When Tl$_2$SrCrCl$_6$ (No. 2) is calculated with HSE06, the maximum absolute site-projected moment within Cr spheres is 3.45 Bohr magnetons.
When Zn$_4$MnO$_5$ (No. 156) is calculated with HSE06, the maximum absolute site-projected moment within Mn spheres is 3.98 Bohr magnetons.